DFT results

Calculations on Hg₃BN₃ in P4/mmm, tetragonal with DFT (PBEsol) yield a mass density of 10.99 g/cm3, an average nearest-neighbor distance of 1.951 Å, a unit-cell edge length a of 3.358 Å, a lattice parameter c of 8.771 Å and an average distance from the Hg site to its first coordination shell of 2.499 Å. With PBE0@PBE, we obtain for 6H-ZnS a calculated smallest direct gap of 3.943 eV. In experiments on it, the band gap is 3.84 eV (6H). Calculations on Pb₃S₂Se in P31m, trigonal with r2SCAN meta-GGA yield a CBM effective mass of 0.29 m0. Calculations on BaMg₂Pb₂ in P4/nmm, tetragonal ((001) biaxial strain, ε = +1.5%) with DFT (PBEsol) yield an average DOS within approximately ±0.2 eV of the Fermi level of 0.292 states/eV per atom, a strain energy per atom of 2.234 meV/atom and a direction-averaged in-plane stress σ_ip (positive for tension) of 0.768 GPa. With DFT (PBEsol), we obtain for SiO2 in P6422 (-1.2% biaxial strain in the (11-20) plane) a strain perpendicular to the (11-20) plane of 1.254 %. Calculations on CdZnTe₂ in P3m1, trigonal (+2% biaxial strain parallel to (0001), zero out-of-plane strain) with DFT (PBE) yield a calculated E_g of 0.54 eV. With DFT (PBEsol), we obtain for AgCuAl₂ in Cm, monoclinic (+1.6% [001] uniaxial strain) an average DOS within approximately ±0.2 eV of the Fermi level of 0.336 states/eV per atom and an average v_F of 9.616 10⁵ m/s. Calculations on In₄Se₃S in R3m, rhombohedral ((0001) biaxial strain, ε = -1.6%) with r2SCAN+D3(BJ) (remark: doubtful: it includes the strain energy of another functional's geometry) yield a strain energy per atom of 1.531 meV/atom.